{"compound": "HfCo4Ge6(001)", "space_group": "I-42m, No. 121", "system": "12.8 Å film", "method": "HSE06", "remark": "doubtful: it includes the strain energy of another functional's geometry", "surface energy [J/m²]": 1.4}
{"compound": "Zr3In(0001)", "space_group": "P63/mmc, No. 194", "system": "10.3 Å film", "method": "LDA", "remark": "doubtful: it includes the strain energy of another functional's geometry", "surface energy [J/m²]": 1.8}
{"compound": "Ba2Sr2P2O", "space_group": "I4/mmm", "system": "(100) surface, 7.2 Å film", "method": "SG4", "remark": "doubtful: it includes the strain energy of another functional's geometry", "surface energy [J/m²]": 0.8}
{"compound": "TiPd2(001)", "space_group": "I4/mmm, No. 139", "system": "4.3 Å film", "method": "optB88-vdW", "remark": "doubtful: it includes the strain energy of another functional's geometry", "surface energy [J/m²]": 1.8}
{"compound": "ScSnO2(11-20)", "space_group": "R-3m, No. 166", "system": "8.0 Å film", "method": "PBEsol", "surface energy [J/m²]": 1.1}
{"compound": "Na3Bi (sodium bismuthide)", "space_group": "P-3c1, No. 165", "system": "(10-11) facet, 10.3 Å film", "method": "LDA", "remark": "doubtful: it includes the strain energy of another functional's geometry", "surface energy [J/m²]": 0.5}
{"compound": "ZrAu(110)", "space_group": "P4/nmm, No. 129", "system": "12.4 Å film", "method": "SevenNet-0 (machine-learned potential)", "surface energy [J/m²]": 1.1}
{"compound": "Mo4Cr5(110)", "space_group": "I4/mmm, No. 139", "system": "18.9 Å film", "method": "LDA", "remark": "doubtful: it includes the strain energy of another functional's geometry", "surface energy [J/m²]": 3.2}
{"compound": "CoPdNi4(11-20)", "space_group": "P3m1, No. 156", "system": "5.1 Å film", "method": "PBEsol", "surface energy [J/m²]": 2.4}
{"compound": "Ca3Ga2Ge4(010)", "space_group": "C2/m, No. 12", "system": "6.1 Å film", "method": "HSE06", "remark": "doubtful: it includes the strain energy of another functional's geometry", "surface energy [J/m²]": 0.8}
{"compound": "Ru4Ni(001)", "space_group": "Immm, No. 71", "system": "19.6 Å film", "method": "vdW-DF-cx", "remark": "doubtful: it includes the strain energy of another functional's geometry", "surface energy [J/m²]": 3.3}
{"compound": "TaWSi4(110)", "space_group": "P4/mmm, No. 123", "system": "9.1 Å film", "method": "PBEsol", "surface energy [J/m²]": 2.5}
{"compound": "Pt2PdIn4(10-11)", "space_group": "R-3m, No. 166", "system": "10.8 Å film", "method": "HISS", "remark": "doubtful: it includes the strain energy of another functional's geometry", "surface energy [J/m²]": 0.8}
{"compound": "ZrAu2", "space_group": "I4/mmm", "system": "(100) surface, 3.5 Å film", "method": "HSE06", "remark": "doubtful: it includes the strain energy of another functional's geometry", "surface energy [J/m²]": 1.7}
{"compound": "YSeF (yttrium fluoroselenide)", "space_group": "P63/mmc, No. 194", "system": "(11-20) facet, 9.9 Å film", "method": "LDA", "remark": "doubtful: it includes the strain energy of another functional's geometry", "surface energy [J/m²]": 1.0}
{"compound": "LaAgPb(11-20)", "space_group": "P63mc, No. 186", "system": "4.9 Å film", "method": "SOGGA", "remark": "doubtful: it includes the strain energy of another functional's geometry", "surface energy [J/m²]": 1.0}